At the HSE06@PBE level, a two-dimensional crystal of gallium selenide (+1.5% uniaxial strain in its plane, at right angles to a shortest lattice vector) shows an EA of 3.83 eV.
At the LDA level, Fe7Ni intermetallic (C2/m, monoclinic) shows a density of electronic states g(E) within roughly 0.2 eV on either side of the Fermi level of 1.208 states/eV per atom, a near-EF spin polarization of 8.93 % and a largest on-site spin moment of 1.973 μ_B.